Simulation summary

At the rev-vdW-DF2//r²SCAN+rVV10 level, the etch step (*NH)SiF2(CH3) + HF(g) + NH3(g) → *NH2 + NH3(g) + SiF3(CH3)(g) (HF breaking the last Si-N back bond, with NH3 as the proton's relay) on OH-terminated SiO$_2$(101) (α-cristobalite, single silanols, 4.9 OH nm⁻²) (supercell cross-section 1.63 nm²) (remark: r2SCAN+rVV10 missed its lab check on barriers; a lower path may exist; a proton is already shared or passed in the adsorbed state) shows a reaction barrier measured from the adsorbed initial state of 0.64 eV.